DFT results

monoclinic La6Au2CO (P21/c) was studied in DFT (r2SCAN), where its ΔHf equals -1.06 eV atom⁻¹. Within DFT (r2SCAN), Y2RuZn4 (P4/nmm) (remark: metallic, and in good metals electrons carry most of the heat) is found to have a Pugh's ductility index (B/G) of 1.82, a longitudinal wave speed cL of 4.90 km s⁻¹, a transverse speed of sound of 2.76 km s⁻¹, a Debye sound velocity vD of 3.07 km s⁻¹, a T_Debye of 349 K and a minimum phonon thermal conductivity of 0.84 W/(m K). monoclinic K2PbZrS4 (P2/m) was studied in r2SCAN+rVV10, where its K 3p PDOS per atom integrated over occupied states equals 6.0, its barycentre of the filled part of the K 3p band referenced to the valence band edge Ev equals -14.08 eV, its Pb 6s PDOS per atom integrated over occupied states equals 1.9, its barycentre of the filled part of the Pb 6s band referenced to the valence band edge Ev equals -6.87 eV, its Pb 6p PDOS per atom integrated over occupied states equals 1.6 and its Zr 4d PDOS per atom integrated over occupied states equals 2.5. Within DFT (r2SCAN), tetragonal ZrPtAl5 (P4/mmm) is found to have an interband ε2 at 3 eV of 15 and an interband ε2 at 5 eV of 11.